Calculated properties

At the RPBE//rev-vdW-DF2 level, N$_2$H$_4$* → NH$_2$NH* + H* on Ru(0001) at an hfac precoverage of 1.3 nm⁻² (1.59 nm² cell, hfac: hexafluoroacetylacetonate) shows an activation energy (E$_a$) relative to the adsorbed reactant state of 1.18 eV and an E$_a$,rev (from separately adsorbed products) of 1.53 eV. According to r2SCAN+rVV10//rev-vdW-DF2, loss of one I atom from adsorbed SiBr$_3$I to the surface, forming SiBr$_3$* and I*, on Si-terminated Mo$_5$Si$_3$(110) (remark: the same calculation in rev-vdW-DF2 missed its lab check; DFT didn't follow the whole path) has an activation energy (E$_a$) relative to the adsorbed reactant state of 0.18 eV and a transition-state energy referenced to the vapor-phase reactant of -0.59 eV. At the r2SCAN+rVV10//rev-vdW-DF2 level, the reaction Rh(C2H4)2(Cp)* → Rh(cyclo[CCHCHCHCH])(C2H4)2* + H* on Rh(211) (remark: the same calculation in rev-vdW-DF2 missed its lab check; an adsorbate's ring lies on the surface, and has nearly left its metal; the barrier may be far too high, as the path may not begin at the reactant's lowest pose; only an estimate, as no saddle converged; the slab's lower magnetic state isn't used) shows an activation energy (E$_a$) relative to the adsorbed reactant state of 0.46 eV. At the RPBE//rev-vdW-DF2 level, the reaction MoO2(CH3)I* → MoO2I* + CH3* on Mo(111) (remark: the top lies below the separated reactants or products) shows an activation energy (E$_a$) relative to the adsorbed reactant state of -0.02 eV. At the RPBE//rev-vdW-DF2 level, the step with initial state cyclo[C(O)CCHCHCCCH$_2$CH$_2$]* and final state CHCHCC(O)CH$_2$CH$_2$CC* on Ir (100) shows an activation energy (E$_a$) relative to the adsorbed reactant state of 0.88 eV. According to rev-vdW-DF2, CF$_3$CCHC(CF$_3$)O* → CF$_3$CCHC(CF$_2$)O* + F*, Al/Cu-terminated θ-CuAl$_2$(101) (remark: this method missed its lab check) has an activation energy (E$_a$) relative to the adsorbed reactant state of 0.17 eV. According to RPBE//rev-vdW-DF2, the reaction CH3CH(CH3)N* → CH3C(CH3)N* + H* on Al-terminated NiAl(100) has an activation energy (E$_a$) relative to the adsorbed reactant state of 0.31 eV. According to rev-vdW-DF2, the reaction Ti(N(CH3)2)2Cl2* → Ti(N(CH3)2)Cl2* + N(CH3)2* on Al-terminated Al3Ti(110) precovered with 2.9 CH3CH(CH2)CH3 per nm² (1.4 nm² cell) (remark: this method missed its lab check on clean surfaces' barriers; the layer rearranges into a higher form than its reference, and a lower one may exist; the search may have missed a lower arrangement of the layer) has an activation energy (E$_a$) relative to the adsorbed reactant state of 0.74 eV, a transition-state energy referenced to the vapor-phase reactant of -0.35 eV and an E$_{TS}$(covered) − E$_{TS}$(clean), both relative to the gas phase of 1.17 eV. At the RPBE//rev-vdW-DF2 level, the surface dissociation step CCHCHCHC* + * → CCHCHCC* + H* on Al/Ru-terminated RuAl(110) shows an activation energy (E$_a$) relative to the adsorbed reactant state of 1.50 eV. At the rev-vdW-DF2 level, the reaction N(CH3)2* → CH3N* + CH3* on Al-terminated D023-ZrAl3(110) (remark: this method missed its lab check) shows an activation energy (E$_a$) relative to the adsorbed reactant state of 2.13 eV. At the RPBE//rev-vdW-DF2 level, the reaction Al(N(CH3)2)2(acac)* → Al(N(CH3)2)(acac)* + N(CH3)2* on Al/Cu-terminated η2-CuAl(001) (axes b < c < a) (acac: acetylacetonate) shows an activation energy (E$_a$) relative to the adsorbed reactant state of 0.35 eV and a transition-state energy referenced to the vapor-phase reactant of -0.37 eV. According to r2SCAN+rVV10//rev-vdW-DF2, the reaction NiCp(NO)* → Ni(NO)* + (Cp)* on Ni/Si-terminated NiSi(111) precovered with 7.8 Ni per nm² (1.16 nm² cell) (remark: the same calculation in rev-vdW-DF2 missed its lab check on clean surfaces' barriers) has an activation energy (E$_a$) relative to the adsorbed reactant state of 0.59 eV and a transition-state energy referenced to the vapor-phase reactant of -3.24 eV.